Calculated properties

According to RPBE, S segregated to a substitutional site at the Σ5 (210)[001] STGB in fcc Cu (one S atom per 0.14 nm² of boundary, pulled along its normal at 0 K with the lateral lattice held, 30-site bicrystal 3.6 Å across at its narrowest with boundaries 12 Å apart, strain counted from the clean bicrystal's length, tension positive) has a σ<sub>n</sub> at ε = 0% of -2.5 GPa, a σ<sub>n</sub> at ε = 3% of -2.7 GPa, a σ<sub>n</sub> at ε = 6% of 1.6 GPa, a σ<sub>n</sub> at ε = 9% of 5.0 GPa, a σ<sub>n</sub> at ε = 10.5% of 6.4 GPa and a σ<sub>n</sub> at ε = 11.25% of 6.9 GPa.